First-principles data

crystal  space group  case  theory  remark  result
silver solute at the Σ5 (210)[001] coincidence-site-lattice symmetric tilt boundary in bcc tungsten  -  one impurity atom per 0.90 nm²  DFT-r2SCAN  not checked against measurements  surface binding energy of the solute relative to a substitutional site in bulk W, negative for binding, for the site inherited from the cleaved boundary -1.92 eV
monoclinic Ga<sub>2</sub>O<sub>3</sub>  -  Zr dopant on a Ga site complexed with a Li dopant on a Ga site, charge 0, spin 1/2, on the Ga site with 4 O at a mean 1.84 Å and the Ga site with 6 O at a mean 2.00 Å, about C1 symmetry, nucleus: O with 2 Ga at 1.89 to 2.00 Å and 1 Li at 1.94 Å, with the most spin  PBEsol on HSE06 geometries  -  ¹⁷O A<sub>iso</sub> -31.8 MHz; anisotropic ¹⁷O hyperfine coupling constant b (A∥ = a + 2b) -92.8 MHz; ¹⁷O quadrupole coupling constant -7.53 MHz; spin-up minus spin-down electron count in the atom's Voronoi cell 0.612 electrons
Si-H oxidation in Si(SiH<sub>3</sub>)<sub>3</sub>-H by H<sub>2</sub>O<sub>2</sub> with HF in water (Si cluster model)  -  concerted oxidation pathway, 3 extra explicit waters, 1 mol L⁻¹ pre-associated etchant  B3LYP-D4/C-PCM  this method missed its lab check  Gibbs energy change at 25 °C on going from the structure at the foot of the ωB97M-V barrier to the one at its top 135.8 kJ/mol
amorphous In-Zn oxide (In:Zn = 5:1)  -  O atom (bonded to 4 In; 3.52 Å from the defect) at an O vacancy with one H 2.1 Å away (charge -1; as H on metal; the missing O was bonded to 3 In; the metals nearest to the vacant site are In at 1.7 Å, In at 1.8 Å, In at 2.2 Å, In at 3.6 Å and In at 3.9 Å)  DFT-r2SCAN  such values missed their lab check; a learned potential made the glass; the structure isn't a minimum in HSE06; metals trap two of the electrons, and in HSE06 such forms are almost never as stable as charge +1  electric quadrupole coupling constant C_Q of the O-17 nucleus 1.68 MHz; asymmetry η<sub>Q</sub> of the quadrupole coupling tensor 0.51
Zn/Mo-codoped ZrO<sub>2</sub> in the antipolar Pbca phase, 3.12 cation% Zn and 3.12 cation% Mo  -  zero pressure, one Zr<sub>30</sub>ZnMoO<sub>64</sub> SQS  r2SCAN+rVV10  -  average volume per cation 33.46 Å³
CCHCHC(ads) on N-precovered Ir(111) with an N areal density of 3.9 × 10^14 cm⁻²  -  cell cross-section 1.03 nm^2  r2SCAN+rVV10//rev-vdW-DF2  the same calculation in rev-vdW-DF2 missed its lab check on clean surfaces  formation energy relative to CH<sub>4</sub>(g) and H<sub>2</sub>(g) 5.05 eV; weakening of adsorption relative to the clean surface (positive if weaker) 0.97 eV
amorphous InGaO_x (In/Ga = 1/1)  -  O atom (neighbours Ga at 1.94 Å (which has 4 O), Ga at 1.95 Å (4 O), Ga at 2.17 Å (5 O), In at 2.25 Å (5 O)), melt-quench model no. 8, without defects  r2SCAN ΔSCF  not checked against measurements; a learned potential made the glass  O 1s chemical shift in binding energy, referenced to the average of all O sites in the defect-free film 0.81 eV
4H-SiC  -  Ti dopant on a Si site complexed with a Cl dopant on a C site, 4H polytype, charge 0, spin 1/2, on the quasi-cubic site of C and the quasi-cubic site of Si, about Cs symmetry, nucleus: Si with 3 C at 1.82 to 1.84 Å and 1 Cl at 2.24 Å, 3.84 Å from the atom with the most spin, mean of 2 alike  DFT-HSE06  the ground state is unsure; the isotropic part lacks core polarization  smallest-magnitude principal value of the ²⁹Si hyperfine tensor -9.11 MHz; middle principal silicon-29 HFC value by magnitude -9.23 MHz; ²⁹Si principal hyperfine coupling constant of largest magnitude -12.5 MHz
IrSi (iridium silicide)  Pnma  Ni dopant on a Si site  optB86b-vdW on r2SCAN geometries  not checked against measurements  solution energy of Ni relative to bulk Ni and bulk Si 2.66 eV
low quartz (SiO<sub>2</sub>)  -  Li interstitial defect complexed with a Ge dopant on a Si site, charge 0, spin 1/2, about C1 symmetry, nucleus: O with 1 Si at 1.60 Å and 1 Ge at 1.81 Å, 1.81 Å from the atom with the most spin  r2SCAN on HSE06 geometries  this charge is never the stable one; in a test radical the isotropic part was over 25% off the all-electron value  ¹⁷O A<sub>iso</sub> -129 MHz; anisotropic ¹⁷O hyperfine coupling constant b (A∥ = a + 2b) -28.7 MHz
Ni  Fm-3m  freestanding (110) thin film (t = 1.1 nm), 9-atomic-layer-thick film  DFT-PBEsol  not checked against measurements  formation energy per atom relative to the parent bulk crystal at 0 K 0.320 eV atom⁻¹; energy relative to bulk, normalised to the nominal surface area (T = 0 K) 2.72 J m⁻²
monoclinic ZrO2  P21/c  Nb on Zr's site next to Y on Zr's site, charge +1, spin 1/2, about C1 symmetry, nucleus: Y with 7 O at 2.18 to 2.36 Å, part of the defect, 2.36 Å from the atom with the most spin  DD-PBE0 on HSE06 geometries  the isotropic part lacks core polarization  isotropic hyperfine constant a of yttrium-89 3.17 MHz; ⁸⁹Y dipolar hyperfine coupling constant T (A∥ = A<sub>iso</sub> + 2T) 0.12 MHz
TaC (tantalum carbide)  Fm-3m  Nb dopant on a Ta site, chemical potentials bounded by the elemental phases or spontaneous vacancy formation, competing compounds not considered  optB86b-vdW on r2SCAN geometries  not checked against measurements  dissolution energy of Nb from bulk Nb (Ta-rich) -0.75 eV; dissolution energy of Nb from bulk Nb (C-rich) -1.34 eV
wurtzite ZnO  P6<sub>3</sub>mc  Li dopant on a Zn site complexed with a Cu dopant on a Zn site, charge 0, spin 1, about Cs symmetry, nucleus: Zn with 4 O at 1.96 to 2.01 Å, 3.3 Å from the atom with the most spin, mean of 2 alike  PBEsol on HSE06 geometries  -  zinc-67 nuclear quadrupole coupling constant (NQCC) 7.07 MHz; spin-up minus spin-down electron count in the atom's Voronoi cell 0.007 electrons
zinc-blende GaAs  F-43m  antisite Ga on the As sublattice complexed with a Cu dopant on a Ga site, charge -2, atom: Ga with 3 Ga at 2.40 Å and 1 Cu at 2.66 Å, part of the defect  DFT-r2SCAN  -  ground-state Bader charge of Ga 0.11 e; change in Ga Bader charge relative to the perfect crystal -0.56 e
β-Si3N4(0001) with 6.0 NH2 and 6.0 NH per nm²  -  reaction N-H* + N-Zr(C5H5)(NMe2)2* → (N)2Zr(C5H5)(NMe2)* + HNMe2 (later ligand exchange; following N-H* + ZrCp(NMe2)3 → N-Zr(C5H5)(NMe2)2* + HNMe2; the grafted Zr is bonded to one NH of the surface), 1.50 nm² cell  r2SCAN+rVV10  may be largely strain  position of the slab's highest filled level on the vacuum scale following the reaction and release of any volatile product -4.54 eV; lowest unoccupied orbital energy of the slab on the vacuum scale after the step, once any gaseous product has left -0.86 eV; change in outward dipole moment per cell from the pre-reaction to the post-reaction surface (any gaseous product removed) -0.16 e Å
amorphous In-Ga-Zn-O (In:Ga:Zn = 1:3:6)  -  In atom (bonded to 5 O; 3.99 Å from the defect) at an O vacancy holding one H (charge +1; as H on metal; the missing O was bonded to 1 Ga and 3 Zn; nearest metals Zn at 1.6 Å, Ga at 2.3 Å, Zn at 2.5 Å, Ga at 3.0 Å and Zn at 3.2 Å)  HSE06 on r2SCAN geometries  such values missed their lab check, which had only other elements; a learned potential made the glass  indium-115 quadrupolar coupling C_Q 312 MHz
AlFI<sub>3</sub>* → AlI<sub>3</sub>* + F* on D0₂₃-ZrAl<sub>3</sub>(110), Al-terminated  -  -  optB88-vdW//rev-vdW-DF2  this method puts whole depositions too far uphill  reaction energy for separately adsorbed reactants and products -0.60 eV
bond-breaking attack by aqueous HF, with HCl present, on the Si–O bond of the low-k SiOCH model cluster Si(CH<sub>3</sub>)<sub>2</sub>(OH)–OSiH<sub>3</sub>  -  reactants plus 3 explicit H2O, preformed etchant complex conc. 1 M, associative mechanism  PBE0-D3(BJ)/SMD//B3LYP-D4  this method missed its lab check  maximum Gibbs energy rise from the reactants or any minimum to a later transition state at 25 °C 70.8 kJ/mol; log10 of the Eyring rate constant per bond (s⁻¹) at 25 °C and 1 M preassociated etchant 0.4
2H-MoTe<sub>2</sub> (space group P63/mmc) with C replacing 2.08% of the Te atoms (5.4×10²⁰ cm⁻³)  -  layered bulk, neutral dopants in a periodic supercell, undoped r2SCAN+rVV10 lattice parameters, without SOC  r2SCAN on r2SCAN+rVV10 geometries  not checked against measurements; one dopant per cell can't show mixed charge states  free-carrier-to-dopant ratio n<sub>free</sub>/N<sub>dop</sub> (carriers in host bands) 0.00
CH<sub>2</sub>CNCCH on the Co/Si-terminated (110) surface of CoSi<sub>2</sub>  -  -  detailed balance with unit sticking on optB88-vdW//rev-vdW-DF2  the same calculation in rev-vdW-DF2 missed its lab check on binding energies  base-10 logarithm of the desorption rate constant in s⁻¹ at 200 °C -20.6; base-10 logarithm of the desorption rate constant in s⁻¹ at 300 °C -13.4; base-10 logarithm of the desorption rate constant in s⁻¹ at 400 °C -8.3
wurtzite AlN  P6<sub>3</sub>mc  O dopant on a N site complexed with a Ge dopant on an Al site, charge -1, spin 1/2, about C1 symmetry, nucleus: Ge with 2 N at 1.98 to 2.02 Å, part of the defect and with the most spin  DFT-HSE06  this charge is never the stable one; the isotropic part lacks core polarization  isotropic ⁷³Ge hyperfine constant 8.53 MHz; anisotropic ⁷³Ge hyperfine coupling constant b (A∥ = a + 2b) -19.6 MHz
HfO<sub>2</sub> (hafnium oxide)  Pca2<sub>1</sub>  native O interstitial complexed with a native O interstitial, charge -1, spin 1/2, about C1 symmetry, nucleus: O with 3 Hf at 2.04 to 2.17 Å, 2.51 Å from the atom with the most spin  DFT-HSE06  this charge is never the stable one; the electron may be partly the host's own  ¹⁷O principal hyperfine coupling constant (smallest in magnitude) -1.14 MHz; ¹⁷O principal hyperfine coupling constant (middle by magnitude) -1.20 MHz; largest-magnitude principal value of the ¹⁷O hyperfine tensor -18.0 MHz; core-polarisation term of the isotropic ¹⁷O HFCC 4.54 MHz
gaseous IrMe2  -  name: dimethyliridium  binary-encounter-Bethe (BEB) theory on Hartree-Fock orbitals with an ωB97M-V threshold  not checked against measurements  Maxwellian EII rate coefficient at kT_e = 2 eV 6.3e-16 m³/s; Maxwellian EII rate coefficient at kT_e = 3 eV 4.1e-15 m³/s